First-principles data

crystal, space group, case, method, result
AuNb₂C, P6₃/mmc, "B_C center, 1 out of 8", DFT-PBEsol, electronic density of states near the Fermi level (within about 0.4 eV) 0.551 states/eV per atom
Sn₅Pd₂La₄, C2/m, "(110) facet, 4.3 Å thick film", r2SCAN+SOC, E_vac − E_F 3.58 eV